r²SCAN predicts that a (10-10) slab of hexagonal WSi2 (P6_222) (outermost layer a half layer of W, subsurface 2 Si, from the bulk band edges) has an ionization potential of 3.94 eV. HSE06 gives a (0001) slab of SrZr4As6O24 (R-3) (outermost layer Zr, subsurface 3 O and 3 O, from the bulk band edges) an ionization potential of 8.81 eV. HSE06 predicts that the (101) surface of Ba4In2Te2S5 (P4/mbm) (ending in Ba over Te, from the bulk band edges) has an ionization potential of 4.52 eV. r²SCAN predicts that a (111) slab of CuCaO2 (Cmmm) (outermost layer O, subsurface O and CaCu, from the bulk band edges) has an ionization potential of 5.32 eV. HSE06 gives a (101) slab of La2Te4O11 (C2/c) (outermost layer Te, subsurface O, from the bulk band edges) an ionization potential of 6.32 eV. r²SCAN predicts that a (11-1) slab of M'-TaLuO4 (P2/c) (outermost layer O, subsurface O, O and TaO, from the bulk band edges) has an ionization potential of 7.71 eV. r²SCAN predicts that a (101) slab of Fe8Ba6S15 (I4/m) (outermost layer S, subsurface BaFeS2, from the bulk band edges) has an ionization potential of 4.21 eV. HSE06 predicts that a (110) slab of ordered inverse spinel TiZn2O4 (outermost layer a half layer of Zn, subsurface O, from the bulk band edges) has an ionization potential of 7.26 eV.